DFT results

Task: estimate the r²SCAN result for Na3AgSn2(OH)2F10 (P1).
Answer: elastic shear modulus 16 GPa and elastic modulus (E) 43 GPa

Task: estimate the r²SCAN result for Ni2Pd4Cu3 (I4/mmm).
Answer: elastic shear modulus 51 GPa and elastic modulus (E) 139 GPa

Q: What does r²SCAN give for Nb7C2 (C2/m)?
A: The ρ is 8.07 g/cm³, the decomposition energy (negative if stable) is 28 meV/atom, the cohesive energy is 7.06 eV per atom and the electronic DOS g(EF) is 0.71 per eV per atom.

Task: estimate the r²SCAN+DMFT at 600 K with a fixed double counting, paramagnetic result for CoNi2Zn (Fm-3m) (double counting: fixed, bands: r2scan, kelvin: 600).
Answer: charge gap of the paramagnetic DMFT solution 0.0 eV, maximum persistent local magnetic moment along one axis in the paramagnetic state (DMFT) 1.36 μB and largest DMFT instantaneous on-site magnetic moment (z component) 1.72 μB

Q: What does r²SCAN give for YCoSn (Pnma)?
A: The Js is 0.00 T, the absolute spin polarisation at the Fermi level is 0.00 % and the lowest energy among non-FM spin configurations, referenced to FM is -55 meV per magnetic atom.

Task: estimate the r²SCAN+U result for NiMoO3 (P1).
Answer: atomic volume 10.8 Å^3/atom

Q: What does r²SCAN give for NaTiHg (P2_1/m)?
A: The ρ is 6.58 g/cm³, the decomposition energy (negative if stable) is 70 meV/atom, the cohesive energy is 2.20 eV per atom and the electronic DOS g(EF) is 0.51 per eV per atom.

Task: estimate the r²SCAN result for Cu8Bi (P-1).
Answer: atomic volume 14.2 Å^3/atom